DFT results

A neutral Se vacancy in GeSSe in P-3m1 (54-atom cell, from the pure elements) was studied in PET-OMat-S (machine-learned potential) (remark: doubtful: it includes the strain energy of another functional's geometry), where its defect formation enthalpy ΔHf equals 0.05 eV.